First-principles data

- AgNiCo4S8 (F-43m): DFT (r2SCAN) net magnetic moment μ 0.00 μB/atom
- Ba4AgGa (P4/mmm): r2SCAN+rVV10 net magnetic moment μ 0.00 μB/atom
- C₈H₁₀N₄NiO₆ (P2₁/c, #14): r2SCAN+rVV10 net magnetic moment μ 0.07 μB/atom
- orthorhombic Sn₅Ti₆: DFT (r2SCAN) net magnetic moment μ 0.00 μB/atom
- ScTi2Ga4 (I4/mmm): DFT (r2SCAN) net magnetic moment μ 0.00 μB/atom
- GaCo₄Nb (F4̄3m, #216): DFT (r2SCAN) net magnetic moment μ 1.01 μB/atom
- Zn₄PdHf₅ (P4/mmm, #123): DFT (r2SCAN) net magnetic moment μ 0.00 μB/atom
- Tl3NpCl6 (P21/c): r2SCAN+rVV10 net magnetic moment μ 0.40 μB/atom
- VCs₄Cl₆ (P4/mnc, #128): r2SCAN+U+rVV10 net magnetic moment μ 0.27 μB/atom
- Cs2CuPdCl6 (I4/mmm): r2SCAN+U+rVV10 net magnetic moment μ 0.00 μB/atom
- Np₂NaCs₃S₆ (C2/m, #12): r2SCAN+rVV10 net magnetic moment μ 0.00 μB/atom
- Zr2Fe3Cu (P63/mmc): DFT (r2SCAN) net magnetic moment μ 0.00 μB/atom
- SnEu₂S₄ (Pbam, #55): DFT (r2SCAN) net magnetic moment μ 0.00 μB/atom
- Rh₃Pu (Pm3̄m, #221): DFT (r2SCAN) net magnetic moment μ 0.00 μB/atom
- V₃O₄F₂ (P2₁, #4): r2SCAN+U net magnetic moment μ 0.56 μB/atom
- Ni₁₄VAs (P4/mmm, #123): DFT (r2SCAN) net magnetic moment μ 0.37 μB/atom